Calculated properties

* AlCdMgBiTe2 in P3m1: r2SCAN+rVV10 bulk modulus 42 GPa
* Si16C17 in P31m: r2SCAN bulk modulus 230 GPa
* calcium magnesium nickel hydride (CaMgNi2H6) in Fm-3m: PBEsol bulk modulus 110 GPa
* ScCuSn in F-43m: r2SCAN bulk modulus 94 GPa
* ordered Sn0.5Ge0.5Te in R3m: r2SCAN+rVV10 bulk modulus 36 GPa
* K-Ag-Au compound K2AgAu2 in Cmce: r2SCAN+rVV10 bulk modulus 38 GPa
* Hf3B4O12 in I-43d: r2SCAN bulk modulus 86 GPa
* magnesium iron vanadium oxide (MgFeV4O12) in C2/c: r2SCAN+U bulk modulus 44 GPa
* cobalt nickel silicide (CoNi2Si6) in C2/c: PBEsol bulk modulus 175 GPa
* V-Al compound VAl in Fd-3m: r2SCAN bulk modulus 112 GPa
* perovskite samarium scandate: r2SCAN bulk modulus 177 GPa
* Sc14LiNa6As7S14 in R-3: r2SCAN+rVV10 bulk modulus 65 GPa
* dysprosium cadmium titanium oxide (Dy6CdTiO12) in Cm: r2SCAN bulk modulus 129 GPa
* orthorhombic SiAs2 in Pbam: r2SCAN+rVV10 bulk modulus 26 GPa
* Sc2AsS in I41/amd: r2SCAN bulk modulus 97 GPa
* zinc nickel oxide (Zn2Ni3O8) in P6_3mc: r2SCAN+U+rVV10 bulk modulus 184 GPa